DFT results

DFT-r2SCAN predicts that Hg1 Mg1 Pb2 Se4 in I-42m has a calculated electronic band gap of 0.74 eV.

MS-B86bl predicts that a neutral palladium vacancy defect (site 2 of 3) in Ag1 Au2 Pd5 in Pbam (vs. pure elements, 32 atoms/cell) (remark: doubtful: it includes the strain energy of another functional's geometry) has a formation energy E$_{f}$ of 1.26 eV.